Crystal, Symmetry, Case, Theory, Remark, Result
LaF3(0001) facet, -, "reaction LaBr2* + F* + SiBr4(g) → LaBr3* + SiFBr3(g) at a top La atom (originally bonded to 9 F), periodic surface cell, 1.33 nm² in area", HSE06-D3(BJ)//r2SCAN+rVV10, not checked against measurements, ΔE of ligand uptake -0.78 eV
Ir(111) surface with an adatom, -, "reaction Ir(acac)3* → Ir(acac)3(g) at the added Ir atom (originally bonded to 3 Ir), periodic surface cell, 1.59 nm² in area", r2SCAN+rVV10, not checked against measurements; a state may be metastable, energy required for desorption of the etch product 3.91 eV
Si0.5Ge0.5(100)-(2×1):Cl (one Cl per dimer atom), -, "etch step (*Ge)SiCl3 → *GeCl + SiCl2(g) (SiCl2 leaving; once the site has reacted with 2 Cl2), at the Si that starts bonded to Cl at 2.07, Cl at 2.07, Cl at 2.08, Cl at 2.69 and Ge at 2.55 Å, whose 2.07 Å bond breaks, whose 2.55 Å bond breaks, 1.22 nm² cell", transition-state theory on RPBE//r2SCAN+rVV10, r2SCAN+rVV10 missed its lab check on barriers; includes the strain of a crowded layer; one random arrangement of the alloy, "log10 rate constant for passage through the transition state (s⁻¹, T = 25 °C) -1.0; log10 rate constant for passage through the transition state (s⁻¹, T = 250 °C) 5.2; log10 rate constant for passage through the transition state (s⁻¹, T = 600 °C) 8.4"
"PtSi(011) (Si termination, axes b < a < c) with a CN adlayer", -, slab area 1.58 × 10⁻¹⁴ cm² per cell, RPBE//rev-vdW-DF2, "not checked against measurements; the surface itself rearranges; at best metastable in rev-vdW-DF2; a forced packing, past saturation; may be far too high, as forms that rebuild the surface were set aside", "adsorbate formation energy, averaged over all adsorbates at 11.4/nm², with respect to CH4(g), NH3(g) and H2(g) 3.80 eV"
"TiN(111), with a full layer of NH in the places of the next N versus amorphous HfO2 with 6.7 OH per nm²", -, "initial uptake of tetrakis(dimethylamido)hafnium after the inhibitor butanethiol (100 Pa; a layer with a one-molecule gap in each cell wherever it stays), precursor gas at 10 Pa", transition-state theory on optB88-vdW//r2SCAN+rVV10 (no better than guessing on published processes), "r2SCAN+rVV10 missed its lab check on sticking probabilities; first steps on ideal surfaces, not a film's selectivity; one patch of a glass that a learned potential made; this approach missed its lab check on selectivity; uptake on HfO2 is rough", log10 of the uptake rate on NH-covered TiN over that on HfO2 (150 °C) -6.5; log10 of the uptake rate on NH-covered TiN over that on HfO2 (250 °C) -6.9; log10 of the uptake rate on NH-covered TiN over that on HfO2 (350 °C) -6.8
gaseous W(cyclo[NSiH2NHSiH2])Cl4, -, -, ωB97M-V//ωB97X-D3(BJ), -, ground-state spin multiplicity 2
Ti→Al substitution (Ti in place of Al) at the Σ3 (111)[1-10] symmetric tilt GB in CsCl-structure RuAl, -, "most stable solute configuration, Γ = 1/0.62 atoms/nm²", r2SCAN, -, shortest Ti-Ru distance from the solute 2.53 Å; shortest Ti-Al distance from the solute 3.01 Å; Q_Bader(Ti solute) 1.45 e; Hirshfeld magnetic moment of the Ti solute 0.00 μ_B; Voronoi polyhedral volume of the Ti solute atom 14.7 Å^3
bare W(110) slab, -, "reaction aniline → NHPh* + H* (by N-H scission), 1.13 nm² periodic slab, gas held at 10 Pa", transition-state theory on optB88-vdW//r2SCAN+rVV10, r2SCAN+rVV10 missed its lab check on sticking probabilities; assumes that the H is carried off, "log10(net TOF / s⁻¹) at 150 °C, without competing reactions 4.2; log10(net TOF / s⁻¹) at 250 °C, without competing reactions 4.4; log10(net TOF / s⁻¹) at 350 °C, without competing reactions 4.3; log10(net TOF / s⁻¹) at 450 °C, without competing reactions 4.3"
an isolated pair of neutral P and Ga atoms, -, "lowest electronic state found, spin-unrestricted", scalar-relativistic r2SCAN, -, ⟨S^2⟩ at 0.2 Å separation 2.00; ⟨S^2⟩ at 0.25 Å separation 2.01; ⟨S^2⟩ at 0.3 Å separation 2.01; ⟨S^2⟩ at 0.35 Å separation 2.01; ⟨S^2⟩ at 0.4 Å separation 2.01; ⟨S^2⟩ at 0.45 Å separation 0.00
alpha-quartz silica, -, "F_O-H_i, charge 0, C1 symmetry, local vibrational mode: the 3rd highest of 4, mainly a stretch of Si-F, in a phonon gap", RPBE at r2SCAN's lattice, "its lab check passed, but had no case like this", ν_harm 896 cm^-1
monoclinic ZrO2, P21/c, "Nb on Zr's site next to a vacancy of Zr, in the lowest form on its migration path", HSE06, a rival form or path lies close; not checked against measurements, "lowest eigenvalue of the elastic dipole tensor in charge state -3, with the Fermi level at the VBM (positive for lattice expansion) -5.8 eV; elastic dipole tensor, middle principal component, q = -3, EF at VBM, positive if the defect expands the lattice 1.3 eV; elastic dipole tensor, max. principal value (q = -3, EF at VBM, > 0 for expansion) 12.3 eV"
melt-quenched amorphous InGaZnO4 (quench rate 270 K/ps), -, "O atom (neighbours Ga at 1.84 Å (which has 4 O), Ga at 1.91 Å (4 O), Ga at 1.96 Å (4 O)), quenched structure 3, no defects, broadening of 1 eV, energy axis shifted so the ZnO peak matches experiment", r2SCAN with a full core hole, not checked against measurements; a learned potential made the glass, O K-edge peak absorption cross section (single peak) 1.38 Mb
"N-doped 4H-SiC (P6₃mc, 3.0×10²¹ cm⁻³, 6.25% of Si sites substituted)", -, "periodically repeated neutral dopants, k site coordinated by 4 C, r2SCAN lattice constants of the pristine host, site symmetry m, no SOC", TASK on r2SCAN geometries, "not checked against measurements; another form is close in energy, and other methods may prefer it; the valence band edge is ill-defined", theoretical mean energy of the majority-spin N p level in the gap (above the valence band edge) 0.85 eV; theoretical bottom of the majority-spin N p level in the gap (above the valence band edge) 0.53 eV; theoretical top of the majority-spin N p level in the gap (above the valence band edge) 1.13 eV; electron occupancy of the spin-up (majority) N p level in the gap 100 %; share on N of the majority-spin N p level in the gap 32 %
gas-phase dissociation AlCl2(OPh)⁻ → AlCl2⁻ + OPh, -, -, ωB97M-V//ωB97X-D3(BJ), not checked against measurements, dissociation energy at 0 K 2.86 eV
"TiN (100), bare", -, "MoCl5 adsorbed on a full inhibitor layer of pivalic acid (bound by tBuCOOH → C5H9O2* + ½ H2; 3.9 per nm²), 1.78 nm² of surface per supercell", optB88-vdW//r2SCAN+rVV10, "not checked against measurements; the adsorbed precursor is ionized, so this holds only at about one per cell; the reference layer relaxed to a lower form", "adsorption energy of the intact molecule, negative when bound -1.46 eV"
Langmuir–Hinshelwood reaction between Al(CH3CH(CH2)CH3)2* and TiCl4* giving Al(CH3CH(CH2)CH3)2Cl* and TiCl3* on an Al-terminated γ-TiAl(110) slab, -, -, rev-vdW-DF2, this method missed its lab check; the program warned about an electronic state; a lower minimum lies just before the saddle, reaction barrier referenced to the separately adsorbed reactants 0.44 eV